DFT results

compound; space group; case; functional; remark; result
CaHf(BO3)2; R-3; -; HSE06; -; computed E_g 6.97 eV
Ba2GeSe4; Ama2, no. 40; -; HSE06; -; computed E_g 2.74 eV
Ni2SiZn3; Fd-3m, no. 227; (111) surface; RPBE; on (111), next to Si and Zn; "DFT-RPBE H2 dissociation barrier starting from the gas-phase molecule 0.58 eV; transition-state energy E_TS for dissociative adsorption of H2 with the RPBE functional 0.58 eV; RPBE dissociative adsorption energy of H2 (adjacent fragments) -0.31 eV"
Mg2TiO4 (dimagnesium titanate); I4/mmm, no. 139; -; HSE06; -; computed E_g 3.15 eV
Ag2HgGeTe4; I-4; -; r2SCAN+rVV10; -; cell volume per atom 31.7 Å^3/atom
ZrCl2 (zirconium(II) chloride); P63/mmc, no. 194; -; r2SCAN+rVV10; -; K_0 39 GPa
Ga2O5Zn2; P63/mmc, no. 194; -; r2SCAN; -; ΔH_f -1.84 eV/atom
AsDy2FeO7; Imma, no. 74; -; r2SCAN+U; -; cell volume per atom 11.4 Å^3/atom